Calculated properties

compound & space group & system & functional & remark & mean ε$_{trans}$ [%] \\
\hline
rhombohedral NaH$_6$TeO$_6$F & R3 & -0.8% strain applied along the [0001] axis & PBE & - & 0.289 \\
corundum-type Ga$_2$O$_3$ & - & -1.2% strain applied along the [0001] axis & PBE & - & 0.271 \\
hexagonal niobium vanadium selenide (Nb$_3$VSe$_6$) & P6$_3$22 & +1.5% strain applied along the [1-100] axis & PBEsol & - & -0.351 \\
trigonal Cd$_2$SSe & P3m1 & +0.5% strain applied along the [11-20] axis & PBEsol & - & -0.182 \\
tetragonal hafnium zirconium carbide (HfZrC$_2$) & P4/mmm & +0.5% strain applied along the [001] axis & PBE & - & -0.089 \\
tetragonal silver indium gallium sulfide (Ag$_2$InGaS$_4$) & I-4 & -2.4% strain applied along the [001] axis & PBE & - & 0.976 \\
HfCoNiSi2 & I-4m2 & +0.5% uniaxial strain along [110] & PBEsol & - & -0.128 \\
trigonal Mo$_2$S$_2$TeSe & P3m1 & +1% strain applied along the [11-20] axis & rev-vdW-DF2 & - & -0.180 \\
trigonal Zn$_5$CdS$_4$Se$_2$ & P3m1 & +1.6% strain applied along the [1-100] axis & PBE & - & -0.453 \\
defect chalcopyrite Ga$_2$HgSe$_4$ & - & -0.75% strain applied along the [001] axis & PBEsol & - & 0.307 \\
wurtzite MgO & - & +1.6% strain applied along the [0001] axis & PBEsol & - & -0.510 \\
Cd₆SeSTe₄ & P3, no. 143 & -2.4% strain applied along the [1-100] axis & r²SCAN & - & 0.804 \\
rhombohedral Cs-Ba-Sr compound Cs$_2$Ba$_3$Sr$_3$ & R3m & -2% strain applied along the [0001] axis & PBE & - & 0.179 \\
hexagonal Ni$_2$SeS & P-6m2 & +3% strain applied along the [1-100] axis & PBE & - & -1.169 \\
trigonal Te & P3$_2$21 & +1.6% strain applied along the [11-20] axis & PBEsol & - & -0.429 \\
tetragonal InH$_2$F & P4/mmm & +0.75% strain applied along the [001] axis & r²SCAN & - & -0.062 \\
KNbO3 & P4mm & -2.25% uniaxial strain along [110] & r²SCAN & - & 0.890 \\
NiAs-type MoN & P6$_3$/mmc & +0.5% strain applied along the [0001] axis & PBEsol & - & -0.154 \\
trigonal molybdenum rhenium tin sulfide (MoReSn$_2$S$_8$) & P3m1 & -1.2% strain applied along the [11-20] axis & PBE+D3(BJ) & - & 0.338 \\
21R-SiC & - & +4.5% strain applied along the [0001] axis & PBEsol & - & -0.337 \\
tetragonal SrZrO3 & I4/mcm & -2% uniaxial strain along [110] & PBE & - & 0.380 \\
rhombohedral Ag-In compound AgIn$_2$ & R3m & +1.5% strain applied along the [11-20] axis & PBE & doubtful: the cells may differ in a second way, such as a distortion that only some of them made, so their differences needn't come from the stated change & -0.336 \\